Task: estimate the AM05 result for CsRbHg2SbP (P-3m1).
Answer: bulk modulus 28 GPa

Task: estimate the PET-OMat-S (machine-learned potential) result for CoNi3Cu4 (P-4m2).
Answer: bulk modulus 174 GPa